When Ca2InIr4Sn3 (P-4m2) is calculated with r²SCAN, the interband contribution to ε2 at 3 eV is 8.4 and the interband contribution to ε2 at 5 eV is 6.0.
When AgCu2F8 (I222) is calculated with r²SCAN, the magnetic moment at the Ag site is 0.54 μ_B.
When Al8Cu3La3 (Immm) is calculated with r²SCAN, the R at λ = 450 nm is 62 %, the R at λ = 550 nm is 59 %, the R at λ = 633 nm is 59 % and the R at λ = 650 nm is 60 %.
We ran r2SCAN+U+rVV10 on CdCl6CrCs2 (I4/mmm) and found that its valence-band hole effective mass within the ab plane is 1.9 mₑ and its effective mass of holes in the c direction is 1.1 mₑ.